At the HSE level, M-type lutetium tantalate (C2/c, No. 15) shows an energy of formation of -3.3 eV per atom.

At the the Boltzmann equation for a metal (on r²SCAN's electron-phonon coupling, with PBEsol's spin-orbit correction) level, orthorhombic AuAgPd (Cmmm, No. 65) (spin-orbit: if heavy) shows a phonon-limited resistivity at 300 K in r2SCAN, with any correction for spin-orbit coupling of 3.36 μΩ cm, a phonon-limited resistivity at 300 K along the best direction in r2SCAN, with any correction for spin-orbit coupling of 3.08 μΩ cm, a ratio of the highest to the lowest resistivity by direction in r2SCAN, with any correction for spin-orbit coupling of 1.16, a mean free path of electrons at 300 K in r2SCAN, with any correction for spin-orbit coupling of 41.6 nm, a Drude lifetime of the electrons at 300 K of 43.6 fs and a resistivity at 300 K of a square wire 8 nm wide in r2SCAN, with any correction for spin-orbit coupling of 17.8 μΩ cm.